Relaxed structures from a DFT study of W on Pd's site at the 1/2⟨110⟩ edge dislocation in Pd (Fm-3m)

They can include metastable forms and reference structures, such as a clean host or a free molecule. Learned potentials proposed many of the starting structures, and made any amorphous part.

The defect in the dipole's cell (Pd743W), relaxed in PBEsol with the first 502 atoms held:
744
Lattice="42.7653 0 0 0.0709 26.8455 2.3746 0 0 9.4982" pbc="T T T"
Pd 19.952 1.072 0.744
Pd 17.099 1.223 0.717
Pd 42.672 1.163 0.729
Pd 2.759 1.301 0.702
Pd 5.615 1.403 0.681
Pd 8.49 1.445 0.675
Pd 11.375 1.429 0.677
Pd 14.242 1.353 0.69
Pd 28.56 7.422 0.691
Pd 31.296 7.415 0.692
Pd 34.032 7.45 0.688
Pd 25.825 7.469 0.686
Pd 36.768 7.527 0.678
Pd 23.094 7.56 0.677
Pd 17.703 7.836 0.699
Pd 2.09 7.926 0.721
Pd 25.638 0.809 0.789
Pd 22.799 0.926 0.769
Pd 15.075 7.994 0.783
Pd 4.701 8.055 0.832
Pd 12.482 8.064 0.921
Pd 9.889 8.043 1.013
Pd 7.291 8.064 0.969
Pd 1.243 3.424 1.444
Pd 15.761 3.484 1.424
Pd 4.111 3.552 1.403
Pd 7.01 3.616 1.367
Pd 9.948 3.619 1.358
Pd 12.875 3.589 1.381
Pd 29.904 2.946 1.537
Pd 27.099 2.981 1.532
Pd 32.707 2.965 1.535
Pd 35.514 3.035 1.523
Pd 24.288 3.066 1.517
Pd 38.33 3.146 1.502
Pd 21.464 3.19 1.493
Pd 18.623 3.336 1.463
Pd 41.16 3.28 1.475
Pd 27.237 9.691 1.487
Pd 24.538 9.759 1.493
Pd 21.853 9.876 1.502
Pd 19.187 10.027 1.525
Pd 40.721 9.968 1.505
Pd 0.616 10.122 1.538
Pd 16.535 10.191 1.566
Pd 3.267 10.27 1.586
Pd 5.924 10.349 1.65
Pd 13.882 10.313 1.624
Pd 22.004 16.691 1.582
Pd 19.348 16.853 1.617
Pd 16.674 16.993 1.633
Pd 3.171 17.056 1.639
Pd 5.872 17.128 1.643
Pd 11.281 17.143 1.644
Pd 13.982 17.092 1.639
Pd 8.577 17.154 1.645
Pd 11.226 10.348 1.686
Pd 8.577 10.352 1.699
Pd 8.475 5.786 1.98
Pd 11.438 5.781 2
Pd 14.426 5.729 2.107
Pd 5.493 5.775 2.059
Pd 39.642 5.413 2.242
Pd 20.17 5.457 2.229
Pd 42.453 5.544 2.21
Pd 17.334 5.599 2.187
Pd 2.546 5.68 2.16
Pd 25.754 5.236 2.28
Pd 28.529 5.183 2.29
Pd 31.3 5.176 2.292
Pd 34.073 5.216 2.284
Pd 22.97 5.331 2.259
Pd 36.852 5.298 2.267
Pd 23.247 12.076 2.317
Pd 20.579 12.222 2.337
Pd 4.317 26.004 2.342
Pd 12.827 26.043 2.337
Pd 7.152 26.075 2.332
Pd 9.99 26.089 2.332
Pd 17.918 12.384 2.362
Pd 1.894 12.47 2.375
Pd 15.253 12.525 2.39
Pd 4.564 12.58 2.404
Pd 7.238 12.622 2.434
Pd 9.909 12.623 2.443
Pd 12.581 12.602 2.422
Pd 20.831 19.043 2.447
Pd 4.473 19.346 2.444
Pd 15.414 19.299 2.449
Pd 7.209 19.397 2.438
Pd 9.945 19.406 2.438
Pd 12.681 19.374 2.441
Pd 24.215 25.512 2.43
Pd 21.361 25.654 2.402
Pd 18.509 25.806 2.376
Pd 1.48 25.888 2.362
Pd 15.665 25.943 2.352
Pd 18.136 19.185 2.457
Pd 9.933 1.444 3.05
Pd 21.734 7.62 3.048
Pd 38.132 7.58 3.047
Pd 40.849 7.706 3.042
Pd 21.376 0.997 3.132
Pd 18.526 1.148 3.105
Pd 41.248 1.09 3.115
Pd 1.333 1.235 3.09
Pd 15.671 1.293 3.078
Pd 4.186 1.359 3.065
Pd 7.05 1.432 3.051
Pd 12.811 1.399 3.056
Pd 27.192 7.44 3.064
Pd 29.928 7.414 3.066
Pd 32.664 7.428 3.065
Pd 24.458 7.51 3.056
Pd 35.4 7.484 3.058
Pd 0.767 7.849 3.065
Pd 19.036 7.759 3.056
Pd 16.382 7.917 3.107
Pd 3.401 8 3.143
Pd 21.947 14.417 3.14
Pd 27.057 0.769 3.169
Pd 24.219 0.863 3.154
Pd 13.777 8.047 3.224
Pd 19.286 14.579 3.166
Pd 16.62 14.729 3.186
Pd 3.207 14.797 3.197
Pd 13.942 14.833 3.203
Pd 5.89 14.87 3.212
Pd 8.575 14.893 3.223
Pd 11.259 14.882 3.219
Pd 3.027 21.535 3.233
Pd 16.91 21.475 3.249
Pd 5.805 21.612 3.218
Pd 8.577 21.646 3.212
Pd 11.348 21.633 3.215
Pd 14.124 21.575 3.226
Pd 5.997 8.076 3.279
Pd 22.554 21.204 3.323
Pd 19.713 21.346 3.279
Pd 8.589 8.047 3.383
Pd 11.187 8.053 3.356
Pd 8.476 3.621 3.733
Pd 11.417 3.611 3.74
Pd 17.194 3.412 3.819
Pd 42.581 3.352 3.835
Pd 2.674 3.493 3.799
Pd 14.322 3.546 3.776
Pd 5.555 3.595 3.758
Pd 31.305 2.949 3.912
Pd 25.695 3.018 3.901
Pd 28.502 2.957 3.91
Pd 34.11 2.994 3.905
Pd 22.878 3.124 3.88
Pd 36.921 3.086 3.888
Pd 39.743 3.211 3.863
Pd 20.046 3.261 3.853
Pd 25.887 9.719 3.865
Pd 23.193 9.812 3.871
Pd 20.518 9.949 3.886
Pd 42.053 10.044 3.894
Pd 17.86 10.109 3.918
Pd 1.941 10.2 3.935
Pd 4.595 10.321 3.991
Pd 12.553 10.34 4.032
Pd 15.209 10.262 3.968
Pd 20.678 16.774 3.976
Pd 18.014 16.927 4.001
Pd 15.33 17.049 4.011
Pd 4.52 17.098 4.015
Pd 7.224 17.146 4.019
Pd 12.632 17.124 4.016
Pd 9.929 17.153 4.02
Pd 21.264 23.466 4.046
Pd 18.42 23.614 4.015
Pd 1.553 23.69 3.998
Pd 15.594 23.741 3.99
Pd 4.367 23.796 3.978
Pd 12.782 23.831 3.973
Pd 7.174 23.86 3.968
Pd 9.977 23.872 3.967
Pd 9.901 10.349 4.076
Pd 7.252 10.355 4.055
Pd 6.989 5.788 4.382
Pd 9.954 5.783 4.352
Pd 12.933 5.767 4.423
Pd 4.006 5.738 4.491
Pd 15.892 5.67 4.529
Pd 24.363 5.279 4.645
Pd 21.572 5.391 4.62
Pd 38.245 5.352 4.63
Pd 18.758 5.527 4.585
Pd 41.043 5.477 4.601
Pd 1.108 5.613 4.563
Pd 27.142 5.204 4.661
Pd 29.914 5.174 4.666
Pd 32.686 5.19 4.664
Pd 35.461 5.252 4.652
Pd 24.585 12.019 4.683
Pd 21.912 12.145 4.7
Pd 19.249 12.303 4.723
Pd 0.562 12.397 4.736
Pd 42.824 25.82 4.747
Pd 17.086 25.878 4.738
Pd 2.899 25.951 4.726
Pd 5.735 26.046 4.71
Pd 14.246 25.999 4.718
Pd 8.571 26.089 4.706
Pd 11.409 26.073 4.708
Pd 3.228 12.533 4.763
Pd 16.587 12.46 4.75
Pd 5.901 12.609 4.794
Pd 8.574 12.625 4.817
Pd 11.244 12.617 4.81
Pd 13.917 12.572 4.78
Pd 22.162 18.965 4.8
Pd 19.489 19.117 4.83
Pd 16.778 19.246 4.829
Pd 3.105 19.305 4.824
Pd 14.048 19.342 4.819
Pd 5.841 19.377 4.815
Pd 8.577 19.406 4.812
Pd 11.313 19.395 4.813
Pd 22.787 25.58 4.791
Pd 19.934 25.73 4.764
Pd 5.615 1.403 5.43
Pd 8.49 1.445 5.424
Pd 11.375 1.429 5.426
Pd 14.242 1.353 5.44
Pd 28.56 7.422 5.44
Pd 31.296 7.415 5.441
Pd 34.032 7.45 5.437
Pd 25.825 7.469 5.435
Pd 36.768 7.527 5.427
Pd 23.094 7.56 5.426
Pd 39.493 7.641 5.417
Pd 20.381 7.686 5.423
Pd 17.703 7.836 5.448
Pd 42.196 7.776 5.423
Pd 25.638 0.809 5.538
Pd 22.799 0.926 5.518
Pd 19.952 1.072 5.493
Pd 17.099 1.223 5.466
Pd 42.672 1.163 5.478
Pd 2.759 1.301 5.452
Pd 2.09 7.926 5.47
Pd 15.075 7.994 5.532
Pd 23.279 14.343 5.501
Pd 20.617 14.498 5.528
Pd 4.701 8.055 5.581
Pd 1.869 14.739 5.564
Pd 17.954 14.658 5.551
Pd 4.548 14.841 5.579
Pd 15.282 14.788 5.569
Pd 7.233 14.886 5.593
Pd 9.917 14.891 5.597
Pd 12.601 14.864 5.586
Pd 18.308 21.413 5.638
Pd 15.515 21.529 5.611
Pd 4.417 21.579 5.599
Pd 7.191 21.635 5.588
Pd 9.963 21.645 5.587
Pd 12.735 21.609 5.594
Pd 7.291 8.064 5.718
Pd 12.482 8.064 5.67
Pd 21.126 21.276 5.673
Pd 9.889 8.043 5.763
Pd 7.01 3.616 6.116
Pd 9.948 3.619 6.107
Pd 12.875 3.589 6.13
Pd 21.464 3.19 6.242
Pd 18.623 3.336 6.212
Pd 41.16 3.28 6.225
Pd 1.243 3.424 6.193
Pd 15.761 3.484 6.173
Pd 4.111 3.552 6.153
Pd 27.237 9.691 6.236
Pd 24.538 9.759 6.242
Pd 29.904 2.946 6.286
Pd 27.099 2.981 6.281
Pd 32.707 2.965 6.284
Pd 35.514 3.035 6.272
Pd 24.288 3.066 6.266
Pd 38.33 3.146 6.251
Pd 21.853 9.876 6.251
Pd 19.187 10.027 6.274
Pd 40.721 9.968 6.254
Pd 0.616 10.122 6.287
Pd 16.535 10.191 6.316
Pd 3.267 10.27 6.336
Pd 22.004 16.691 6.331
Pd 5.771 23.834 6.346
Pd 8.575 23.873 6.341
Pd 11.379 23.858 6.343
Pd 5.924 10.349 6.399
Pd 11.226 10.348 6.435
Pd 13.882 10.313 6.373
Pd 8.577 10.352 6.448
Pd 19.348 16.853 6.366
Pd 16.674 16.993 6.382
Pd 3.171 17.056 6.388
Pd 5.872 17.128 6.392
Pd 11.281 17.143 6.393
Pd 13.982 17.092 6.388
Pd 8.577 17.154 6.395
Pd 22.693 23.391 6.439
Pd 19.839 23.541 6.404
Pd 2.961 23.748 6.362
Pd 17.005 23.681 6.376
Pd 14.187 23.792 6.355
Pd 8.475 5.786 6.729
Pd 11.438 5.781 6.749
Pd 5.493 5.775 6.808
Pd 17.334 5.599 6.937
Pd 2.546 5.68 6.909
Pd 14.426 5.729 6.856
Pd 25.754 5.236 7.029
Pd 28.529 5.183 7.039
Pd 31.3 5.176 7.041
Pd 34.073 5.216 7.034
Pd 22.97 5.331 7.008
Pd 36.852 5.298 7.016
Pd 39.642 5.413 6.991
Pd 20.17 5.457 6.978
Pd 42.453 5.544 6.959
Pd 23.247 12.076 7.066
Pd 20.579 12.222 7.086
Pd 17.918 12.384 7.111
Pd 1.894 12.47 7.124
Pd 15.253 12.525 7.139
Pd 18.509 25.806 7.125
Pd 1.48 25.888 7.111
Pd 15.665 25.943 7.102
Pd 4.317 26.004 7.091
Pd 12.827 26.043 7.086
Pd 7.152 26.075 7.082
Pd 9.99 26.089 7.081
Pd 4.564 12.58 7.153
Pd 7.238 12.622 7.183
Pd 9.909 12.623 7.192
Pd 12.581 12.602 7.171
Pd 20.831 19.043 7.196
Pd 18.136 19.185 7.206
Pd 4.473 19.346 7.193
Pd 15.414 19.299 7.198
Pd 7.209 19.397 7.187
Pd 9.945 19.406 7.187
Pd 12.681 19.374 7.19
Pd 24.215 25.512 7.179
Pd 21.361 25.654 7.152
Pd 1.333 1.235 7.839
Pd 15.671 1.293 7.827
Pd 4.186 1.359 7.814
Pd 7.05 1.432 7.799
Pd 9.933 1.444 7.799
Pd 12.811 1.399 7.805
Pd 27.192 7.44 7.813
Pd 29.928 7.414 7.815
Pd 32.664 7.428 7.814
Pd 24.458 7.51 7.805
Pd 35.4 7.484 7.807
Pd 21.734 7.62 7.797
Pd 38.132 7.58 7.796
Pd 40.849 7.706 7.791
Pd 0.767 7.849 7.814
Pd 19.036 7.759 7.804
Pd 27.057 0.769 7.918
Pd 24.219 0.863 7.903
Pd 21.376 0.997 7.88
Pd 18.526 1.148 7.854
Pd 41.248 1.09 7.864
Pd 16.382 7.917 7.856
Pd 3.401 8 7.892
Pd 21.947 14.417 7.889
Pd 19.286 14.579 7.915
Pd 16.62 14.729 7.935
Pd 3.207 14.797 7.946
Pd 13.777 8.047 7.973
Pd 5.997 8.076 8.028
Pd 13.942 14.833 7.953
Pd 5.89 14.87 7.961
Pd 8.575 14.893 7.972
Pd 11.259 14.883 7.968
Pd 19.713 21.346 8.029
Pd 3.027 21.535 7.982
Pd 16.91 21.475 7.998
Pd 5.805 21.612 7.967
Pd 8.577 21.646 7.961
Pd 11.348 21.633 7.964
Pd 14.124 21.575 7.975
Pd 8.589 8.047 8.132
Pd 11.187 8.053 8.105
Pd 22.554 21.204 8.073
Pd 2.674 3.493 8.548
Pd 14.322 3.546 8.525
Pd 5.555 3.595 8.507
Pd 8.476 3.621 8.482
Pd 11.417 3.611 8.489
Pd 22.878 3.124 8.629
Pd 36.921 3.086 8.637
Pd 39.743 3.211 8.612
Pd 20.046 3.261 8.602
Pd 17.194 3.412 8.568
Pd 42.581 3.352 8.584
Pd 25.887 9.719 8.614
Pd 23.193 9.812 8.62
Pd 20.518 9.949 8.635
Pd 42.053 10.044 8.642
Pd 31.305 2.949 8.66
Pd 25.695 3.018 8.65
Pd 28.502 2.957 8.659
Pd 34.11 2.994 8.654
Pd 17.86 10.109 8.667
Pd 1.941 10.2 8.684
Pd 4.595 10.321 8.74
Pd 15.209 10.262 8.717
Pd 20.678 16.774 8.725
Pd 18.014 16.927 8.75
Pd 1.553 23.69 8.748
Pd 15.594 23.741 8.739
Pd 4.367 23.796 8.727
Pd 12.782 23.831 8.722
Pd 7.174 23.86 8.717
Pd 9.977 23.872 8.716
Pd 9.901 10.349 8.825
Pd 12.553 10.34 8.781
Pd 7.252 10.355 8.804
Pd 15.33 17.049 8.76
Pd 4.52 17.098 8.764
Pd 7.224 17.146 8.768
Pd 12.632 17.124 8.765
Pd 9.929 17.153 8.769
Pd 21.264 23.466 8.795
Pd 18.42 23.614 8.764
Pd 6.989 5.788 9.131
Pd 9.954 5.783 9.101
Pd 4.006 5.738 9.24
Pd 12.933 5.767 9.172
Pd 18.758 5.527 9.334
Pd 1.108 5.613 9.312
Pd 15.892 5.67 9.278
Pd 27.142 5.204 9.41
Pd 29.914 5.174 9.415
Pd 32.686 5.19 9.413
Pd 24.363 5.279 9.394
Pd 35.461 5.252 9.401
Pd 21.572 5.391 9.368
Pd 38.245 5.352 9.379
Pd 41.043 5.477 9.35
Pd 24.585 12.02 9.431
Pd 21.912 12.145 9.449
Pd 19.249 12.303 9.472
Pd 0.562 12.397 9.485
Pd 3.228 12.533 9.512
Pd 16.587 12.46 9.499
Pd 5.901 12.609 9.543
Pd 13.917 12.572 9.529
Pd 22.162 18.965 9.549
Pd 22.787 25.58 9.54
Pd 19.934 25.73 9.513
Pd 42.824 25.82 9.496
Pd 17.086 25.878 9.487
Pd 2.899 25.951 9.474
Pd 5.735 26.046 9.459
Pd 14.246 25.999 9.467
Pd 8.571 26.089 9.455
Pd 11.409 26.073 9.457
Pd 8.574 12.625 9.566
Pd 11.244 12.617 9.559
Pd 19.489 19.117 9.579
Pd 16.778 19.246 9.578
Pd 3.105 19.305 9.573
Pd 14.048 19.342 9.568
Pd 5.841 19.377 9.564
Pd 8.577 19.406 9.561
Pd 11.313 19.395 9.562
Pd 39.493 7.641 10.166
Pd 20.381 7.686 10.172
Pd 42.196 7.776 10.172
Pd 23.279 14.343 10.25
Pd 20.617 14.498 10.277
Pd 1.869 14.739 10.313
Pd 17.954 14.658 10.3
Pd 4.548 14.841 10.328
Pd 15.282 14.788 10.318
Pd 7.233 14.886 10.342
Pd 9.917 14.891 10.346
Pd 12.601 14.864 10.335
Pd 4.417 21.579 10.348
Pd 7.191 21.635 10.337
Pd 9.963 21.645 10.336
Pd 12.735 21.609 10.343
Pd 21.126 21.276 10.422
Pd 18.308 21.413 10.386
Pd 15.515 21.529 10.36
Pd 2.961 23.748 11.111
Pd 17.005 23.681 11.125
Pd 5.771 23.834 11.095
Pd 14.187 23.792 11.104
Pd 8.575 23.873 11.09
Pd 11.379 23.858 11.092
Pd 22.693 23.391 11.188
Pd 19.839 23.541 11.153
Pd 28.477 0.743 0.797
Pd 31.315 0.732 0.798
Pd 34.149 0.78 0.792
Pd 36.984 0.885 0.774
Pd 39.827 1.02 0.752
Pd 29.942 9.666 1.484
Pd 32.647 9.682 1.486
Pd 35.349 9.737 1.488
Pd 38.043 9.832 1.492
Pd 24.654 16.543 1.532
Pd 27.31 16.476 1.471
Pd 32.616 16.507 1.462
Pd 35.259 16.567 1.518
Pd 37.924 16.647 1.573
Pd 40.581 16.796 1.61
Pd 0.485 16.939 1.63
Pd 31.313 18.795 2.134
W 33.875 18.692 2.236
Pd 28.674 18.765 2.151
Pd 28.609 11.934 2.283
Pd 31.293 11.934 2.281
Pd 25.925 11.977 2.299
Pd 33.978 11.97 2.291
Pd 36.66 12.044 2.305
Pd 39.333 12.167 2.321
Pd 41.996 12.32 2.347
Pd 26.074 18.766 2.272
Pd 23.476 18.883 2.39
Pd 36.422 18.87 2.364
Pd 39.103 18.989 2.437
Pd 35.697 25.47 2.434
Pd 38.557 25.609 2.409
Pd 41.403 25.748 2.384
Pd 41.8 19.131 2.458
Pd 1.744 19.254 2.454
Pd 27.078 25.413 2.452
Pd 29.959 25.375 2.455
Pd 32.838 25.385 2.455
Pd 38.404 0.949 3.137
Pd 27.285 14.213 3.08
Pd 29.955 14.199 3.06
Pd 32.626 14.216 3.069
Pd 24.613 14.281 3.112
Pd 35.3 14.267 3.097
Pd 37.973 14.368 3.127
Pd 29.895 0.731 3.174
Pd 32.734 0.75 3.171
Pd 35.567 0.827 3.158
Pd 40.635 14.519 3.155
Pd 0.533 14.67 3.179
Pd 37.355 21.165 3.332
Pd 40.201 21.292 3.283
Pd 0.241 21.424 3.257
Pd 34.369 20.96 3.416
Pd 25.473 21.081 3.417
Pd 28.46 21.04 3.521
Pd 31.393 21.056 3.54
Pd 28.631 16.472 3.819
Pd 31.271 16.477 3.814
Pd 33.928 16.517 3.832
Pd 28.59 9.674 3.859
Pd 31.295 9.671 3.858
Pd 33.998 9.704 3.861
Pd 36.697 9.779 3.863
Pd 39.385 9.897 3.87
Pd 25.979 16.498 3.877
Pd 23.328 16.61 3.934
Pd 36.607 16.563 3.918
Pd 39.256 16.717 3.967
Pd 41.915 16.87 3.997
Pd 1.826 17.002 4.011
Pd 41.491 23.558 4.023
Pd 27.016 23.225 4.133
Pd 32.893 23.196 4.137
Pd 24.127 23.321 4.087
Pd 35.768 23.261 4.079
Pd 38.647 23.418 4.052
Pd 29.942 23.212 4.156
Pd 29.967 18.782 4.495
Pd 32.581 18.786 4.499
Pd 27.373 18.758 4.575
Pd 29.951 11.931 4.655
Pd 32.636 11.944 4.66
Pd 27.267 11.951 4.665
Pd 35.32 11.995 4.673
Pd 37.998 12.097 4.687
Pd 40.665 12.243 4.708
Pd 24.781 18.811 4.713
Pd 35.163 18.751 4.668
Pd 37.779 18.913 4.774
Pd 40.444 19.062 4.824
Pd 0.382 19.196 4.833
Pd 28.513 25.39 4.831
Pd 31.403 25.379 4.832
Pd 34.274 25.421 4.819
Pd 25.644 25.455 4.818
Pd 37.126 25.534 4.793
Pd 39.979 25.676 4.771
Pd 28.621 14.202 5.442
Pd 31.292 14.2 5.436
Pd 28.476 0.742 5.547
Pd 31.316 0.731 5.548
Pd 34.15 0.783 5.541
Pd 36.985 0.886 5.523
Pd 39.825 1.018 5.5
Pd 25.949 14.239 5.471
Pd 33.965 14.223 5.456
Pd 36.639 14.298 5.488
Pd 39.303 14.442 5.517
Pd 41.965 14.597 5.543
Pd 41.603 21.36 5.645
Pd 1.635 21.483 5.619
Pd 24.001 21.135 5.737
Pd 35.884 21.08 5.74
Pd 38.78 21.223 5.677
Pd 26.972 21.049 5.852
Pd 29.941 21.038 5.921
Pd 32.889 21.038 5.89
Pd 29.942 9.666 6.232
Pd 32.647 9.678 6.233
Pd 35.35 9.731 6.236
Pd 38.043 9.832 6.24
Pd 27.31 16.477 6.22
Pd 29.959 16.472 6.181
Pd 32.612 16.477 6.192
Pd 24.654 16.544 6.283
Pd 35.271 16.506 6.257
Pd 37.925 16.639 6.318
Pd 40.579 16.797 6.359
Pd 0.483 16.94 6.381
Pd 37.207 23.339 6.435
Pd 40.067 23.486 6.411
Pd 0.14 23.626 6.384
Pd 28.475 23.209 6.524
Pd 31.419 23.201 6.528
Pd 34.34 23.232 6.488
Pd 25.568 23.262 6.486
Pd 28.672 18.767 6.898
Pd 31.273 18.767 6.876
Pd 28.608 11.933 7.032
Pd 31.294 11.927 7.03
Pd 25.925 11.978 7.048
Pd 33.979 11.953 7.043
Pd 33.869 18.75 6.984
Pd 26.081 18.766 7.021
Pd 36.66 12.036 7.055
Pd 39.333 12.166 7.07
Pd 41.997 12.321 7.096
Pd 36.466 18.83 7.117
Pd 23.478 18.884 7.139
Pd 41.401 25.747 7.133
Pd 39.102 18.99 7.185
Pd 41.788 19.132 7.208
Pd 1.741 19.254 7.203
Pd 27.076 25.414 7.202
Pd 29.958 25.375 7.206
Pd 32.842 25.394 7.201
Pd 35.702 25.476 7.182
Pd 38.551 25.602 7.154
Pd 27.286 14.213 7.829
Pd 29.956 14.19 7.809
Pd 32.629 14.2 7.816
Pd 35.304 14.251 7.848
Pd 29.897 0.728 7.921
Pd 32.732 0.748 7.921
Pd 35.566 0.828 7.909
Pd 38.405 0.951 7.887
Pd 24.613 14.282 7.861
Pd 37.971 14.366 7.879
Pd 40.632 14.52 7.905
Pd 0.533 14.671 7.929
Pd 40.195 21.293 8.035
Pd 0.238 21.423 8.005
Pd 37.346 21.155 8.075
Pd 25.474 21.08 8.165
Pd 34.416 21.055 8.175
Pd 28.463 21.035 8.272
Pd 31.431 21.018 8.294
Pd 28.589 9.672 8.608
Pd 31.295 9.666 8.607
Pd 33.999 9.701 8.612
Pd 36.697 9.776 8.613
Pd 39.385 9.895 8.619
Pd 25.984 16.498 8.626
Pd 28.639 16.469 8.569
Pd 31.285 16.457 8.553
Pd 33.945 16.477 8.593
Pd 23.329 16.611 8.683
Pd 36.596 16.573 8.669
Pd 39.247 16.72 8.717
Pd 41.91 16.871 8.747
Pd 1.825 17.002 8.759
Pd 24.128 23.32 8.837
Pd 35.781 23.291 8.838
Pd 38.641 23.416 8.797
Pd 41.488 23.558 8.771
Pd 27.019 23.223 8.882
Pd 29.952 23.196 8.9
Pd 32.889 23.193 8.891
Pd 32.578 18.72 9.309
Pd 27.376 18.755 9.33
Pd 29.972 18.768 9.253
Pd 27.267 11.949 9.414
Pd 29.949 11.921 9.402
Pd 32.636 11.942 9.41
Pd 35.321 11.997 9.424
Pd 38 12.092 9.435
Pd 40.666 12.242 9.457
Pd 24.783 18.811 9.461
Pd 35.149 18.804 9.471
Pd 37.78 18.917 9.536
Pd 37.129 25.541 9.545
Pd 39.978 25.675 9.518
Pd 40.442 19.064 9.58
Pd 0.381 19.195 9.58
Pd 28.517 25.385 9.579
Pd 31.403 25.369 9.58
Pd 34.27 25.423 9.57
Pd 25.645 25.455 9.567
Pd 25.95 14.238 10.219
Pd 28.623 14.198 10.19
Pd 31.292 14.197 10.184
Pd 33.965 14.237 10.209
Pd 36.637 14.311 10.239
Pd 39.302 14.441 10.266
Pd 41.965 14.597 10.291
Pd 38.781 21.229 10.428
Pd 41.606 21.36 10.393
Pd 1.635 21.482 10.367
Pd 24.001 21.135 10.485
Pd 35.912 21.135 10.487
Pd 26.968 21.048 10.601
Pd 32.938 20.952 10.646
Pd 29.931 21.034 10.658
Pd 29.962 16.473 10.931
Pd 0.141 23.626 11.133
Pd 34.325 23.219 11.242
Pd 25.569 23.262 11.235
Pd 37.222 23.358 11.197
Pd 40.071 23.488 11.159
Pd 28.481 23.208 11.271
Pd 31.43 23.183 11.269
